DFT results

When RuTiSr2O6 in I4/m, #87 is calculated with r²SCAN, the volume is 12.0 Å³/atom.
We ran r2SCAN+rVV10 on KEuSiSe4 in P21/m and found that its volume is 27.6 Å³/atom.
We ran r2SCAN+rVV10 on SnIn3K3S8 in R-3m, #166 and found that its volume is 24.9 Å³/atom.
We ran r2SCAN+U on double perovskite UCoSr2O6 and found that its volume is 13.8 Å³/atom.